Crystal, Space group, Case, Theory, Remark, Energy of formation [eV]
BaAuCu, P-6m2, "neutral Au-on-Cu antisite, 24-atom cell, from the pure elements", DFT-PBEsol, -, -0.89
NbHf₄C₂N₃, I4mm, "neutral vacancy on the C sublattice (V_C) (next to 2 Hf and 4 Nb), 50-atom cell, from the pure elements", hybrid DFT (HSE06), doubtful: it includes the strain energy of another functional's geometry, 0.75
Ca3LaSn12, P4/mmm, "neutral La-on-Ca antisite (site 1 of 2), 32-atom cell, from the pure elements", r2SCAN+SOC, doubtful: it includes the strain energy of another functional's geometry, -0.81
NbTa₄Hf₃C₈, Cm, "neutral vacancy on the Hf sublattice (V_Hf) (site 3 of 3), 48-atom cell, from the pure elements", DFT-PBEsol, -, 6.64
SnCsSb, C2/m, "neutral vacancy on the Sb sublattice (V_Sb), 36-atom cell, from the pure elements", BEEF-vdW, doubtful: it includes the strain energy of another functional's geometry, 0.72
Ga₆P₃As₂Sb, Pmm2, "neutral vacancy on the Ga sublattice (V_Ga) (site 3 of 6), 24-atom cell, from the pure elements", DFT (LDA), doubtful: it includes the strain energy of another functional's geometry, 3.97
strontium hafnate, R3̄, "neutral vacancy on the O sublattice (V_O), 30-atom cell, from the pure elements", vdW-DF2, doubtful: it includes the strain energy of another functional's geometry, 7.04
Ni₃PdTiZrHfAs₄, P1, "neutral native As interstitial (Asᵢ), 33-atom cell, from the pure elements", r2SCAN+rVV10, -, 2.01
Pt₂TiSSe₅, P3m1, "neutral vacancy on the Se sublattice (V_Se) (site 2 of 5), 36-atom cell, from the pure elements", optB88-vdW, doubtful: it includes the strain energy of another functional's geometry, 1.67
Pb₂SrTe₃, P3̄m1, "neutral vacancy on the Te sublattice (V_Te) (next to 3 Pb and 3 Sr), 24-atom cell, from the pure elements", DFT-PBEsol, -, 2.75
Cr₅V₃, P4/mmm, "neutral O interstitial defect (Oᵢ), 32-atom cell, Cr-rich", DFT-PBEsol, -, -1.13
Al₉InSb₁₀, P1, "neutral vacancy on the Sb sublattice (V_Sb) (site 3 of 10), 40-atom cell, from the pure elements", DFT (LDA), doubtful: it includes the strain energy of another functional's geometry, 3.56
In₈Mg₄Ba, C2/m, "neutral vacancy on the Mg sublattice (V_Mg), 26-atom cell, from the pure elements", DFT (LDA), doubtful: it includes the strain energy of another functional's geometry, 0.82
TiAgF6, P-1, "neutral O interstitial, 32-atom cell, from the pure elements", WC, doubtful: it includes the strain energy of another functional's geometry, 1.91
Cr₄WTa, F4̄3m, "neutral vacancy on the Ta sublattice (V_Ta), 24-atom cell, from the pure elements", DFT (LDA), doubtful: it includes the strain energy of another functional's geometry, 4.33
AlSr₃O, Pm3̄m, "neutral vacancy on the Sr sublattice (V_Sr), 40-atom cell, from the pure elements", DFT-PBEsol, doubtful, 1.73
gersdorffite (nickel arsenic sulfide), P2₁3, "neutral S-on-As antisite defect (S_As), 24-atom cell, from the pure elements", DFT (r2SCAN), -, 0.31
Rb₂As₂SSe₃, P1, "neutral native S interstitial (Sᵢ), 32-atom cell, from the pure elements", DFT-PBEsol, -, 0.24
GaZn₃Y₄, R3̄m, "neutral vacancy on the Zn sublattice (V_Zn) (14-fold site), 32-atom cell, from the pure elements", DFT (r2SCAN), -, 1.15
Au5Ag2Zn5, C2/m, "neutral Zn-on-Au antisite (next to 2 Ag, 3 Au and 7 Zn), 36-atom cell, from the pure elements", optB88-vdW, doubtful: it includes the strain energy of another functional's geometry, 0.27
CZTS, I4̄, "neutral vacancy on the Cu sublattice (V_Cu) (site 2 of 2), 32-atom cell, from the pure elements", DFT (LDA), doubtful: it includes the strain energy of another functional's geometry, 1.09
GaScY, P4/nmm, "neutral Ga-on-Y antisite defect (Ga_Y), 24-atom cell, from the pure elements", DFT-PBEsol, -, 0.97
Al₂MnV, P4/mmm, "neutral Mn-on-vanadium antisite defect (Mn_V), 32-atom cell, from the pure elements", DFT-PBEsol, -, 0.25
CaSb3, C2/m, "neutral Sb vacancy (5-fold site), 32-atom cell, Sb-rich", DFT (r2SCAN), -, 0.80